Crystal  Symmetry  Case  Functional  Remark  on-site spring constant k$_{min}$ of gold in the most compliant direction [eV/Å²]  on-site force constant of Au along the intermediate principal axis [eV/Å²]  Largest eigenvalue of the on-site force-constant matrix of Au [eV/Å²]
wurtzite AlN  P63mc  interstitial Au, charge +1  HSE06  rough, as an atom is too loosely held to be harmonic  1.9  16.2  48.5